Computed values

## clean bixbyite In$_2$O$_3$(111) surface, surface In atom (bonded to 5 O, and to Cl of the adsorbate; 1.1 Å below the adsorbate-free surface's top heavy atom; one of 3 alike) beside reacted ZrCl4 (split into Cl3Zr (on In and O) and Cl (on In)), surface concentration Γ = 0.56 nm⁻²
PBEsol ΔSCF on r²SCAN+rVV10 geometries results
remark: its lab check passed, but had no case like this; its calibration, in a metal, may not carry over; other products may be lower
In 3d5/2 core ionization energy (relative to the vacuum level of the surface with no adsorbate, calibrated using one experimental peak): 449.72 eV